Simulation summary

Compound, Space group, System, expt., Method, Remark, Result
chalcopyrite AgGaS2, I-42d, "Ru substituting for Ga, 1 in 10", undoped AgGaS2 (I-42d): band gap 2.76 eV (298 K), evGW@r²SCAN, doubtful, calculated widest gap near the Fermi level 0.704 eV; calculated gap between filled and empty levels 0.704 eV
MgZn6S3Te4, Cm, "I on the Te site (ITe) (site 3 of 4), site fraction 1/12", -, HSE, doubtful: it includes the strain energy of another functional's geometry, substitution energy 1.65 eV
Sr2Rh4ZnSn3, P-4m2, -, -, OFR2, doubtful: it includes the strain energy of another functional's geometry, formation energy -0.59 eV per atom
Hf2PtAu, -, "(001)-oriented slab, film thickness ~13 Å, plane indexed on the ordered lattice, Zr replacing the outermost Hf atoms", -, v2-sregTM, -, work function 3.08 eV
Ru2NiCu, P2/m, "neutral Cu vacancy, 32-atom cell", -, r²SCAN+rVV10, -, density of states within about 0.4 eV of the Fermi level 1.229 states/eV per atom
Ta2Cr (001), I4/mmm, 19.3 Å thin film, -, r²SCAN, -, density of states within about 0.2 eV of the Fermi level 0.855 states/eV per atom
Ti6WAl5, Cmmm, -, -, GGA-PBEsol, -, formation energy -0.33 eV per atom
TiS2, -, sheet, -, r²SCAN, -, ionization potential 6.11 eV
Ba2Mg2ScBi4, C2/m, "(001) surface, 14.4 Å film", -, HSE, -, work function 2.36 eV
In3Al2N3P2, Cm, "(010) surface, 7.2 Å film", -, r²SCAN, -, electron affinity 4.10 eV
MgAg4Al2, R-3m, -, -, PET-OMat-S (machine-learned potential), -, bulk modulus 72 GPa
Si2CN4, Aea2, "Ni substituting for Si, 12.5% Ni", -, LDA, -, net spin moment of the cell 3.997 μB; largest spin moment on one atom 1.698 μB
Au3Cu2 (001), C2/m, 4.5 Å thin film, -, HSE03+SOC, "doubtful: the k-mesh, or the interpolation on it, may be too coarse", work function 4.61 eV
RbLiWO4 (100), I-4, 5.8 Å thin film, -, r²SCAN, -, calculated smallest direct gap 5.511 eV
Ca4SO3Cl4, C2, -, -, SevenNet-0 (machine-learned potential), doubtful: it includes the strain energy of another functional's geometry, energy of mixing from CaOCl and CaSCl in the C2/m structure 10.46 meV/atom
Zr3Nb2N5, C2/m, "(110) surface, 12.0 Å film", -, HSE, doubtful: it includes the strain energy of another functional's geometry, surface energy 2.30 J/m²
LaYGa2, P4/mmm, -, -, PET-OMat-S (machine-learned potential), -, volume 24.8 Å³ per atom
Rb2HgO2, I4/mmm, "(110) surface, 11.6 Å film", -, r²SCAN, -, ionization potential 3.96 eV
Ti2GaN, P63/mmc, "Pb on the Ti site (PbTi), site fraction 1/16", -, HSE, -, substitution energy 5.54 eV
La2Pd3Zn6, P31m, -, -, r²SCAN, -, density of states within about 0.4 eV of the Fermi level 0.477 states/eV per atom
Y2IrNiAl (100), Imm2, 6.2 Å thin film, -, GGA-PBEsol, -, surface energy 1.57 J/m²
Sc2RhPd, P4/mmm, -, -, MACE-MPA-0 (machine-learned potential), without LO-TO splitting, highest zone-center phonon frequency 243 cm⁻¹
MnFeGe, P-62m, "neutral Mn vacancy, 27-atom cell", -, GGA-PBEsol, -, density of states within about 0.4 eV of the Fermi level 0.876 states/eV per atom; spin polarisation near the Fermi level -15.87 %; net spin moment of the cell 37.58 μB; largest spin moment on one atom 2.953 μB
Ba3CaMg4, P4/mmm, "In on the Mg site (InMg) (9-fold site), site fraction 1/16", -, r²SCAN, -, substitution energy -1.08 eV